DFT results

Calculations on an O atom (bonded to 3 Ga; to 3 Ga and 1 Zn without the defect; 3.30 Å from the defect) at an O vacancy holding two H (charge 0; as two H on metals; the missing O was bonded to 1 In, 1 Ga and 1 Zn; nearest metals Zn at 2.6 Å, In at 2.6 Å, Ga at 2.7 Å, Zn at 2.9 Å and Zn at 3.2 Å) in low-density non-crystalline InGaZnO₄ (mass density 5.53 g/cm³) with r2SCAN (remark: not checked against measurements; a learned potential made the glass; with the core hole its sign may differ) yield a ΔE_B(O 1s, initial state) with respect to the pristine-film O average of -0.20 eV and an O 1s binding energy shift in the initial-state approximation, relative to the same atom without the defect of -0.25 eV.